DFT results

formula	case	functional	remark	energy relative to the bulk cubic (fluorite, Fm-3m) phase and free H2O at 0 K [meV per cation]
substrate-free cubic CeO₂ film (Fm-3m fluorite phase, (111) orientation, 5 cation layers)	surface loading of 3 H₂O for every 51 Å² of each face	LDA on r2SCAN+rVV10 geometries	not checked against measurements	24.4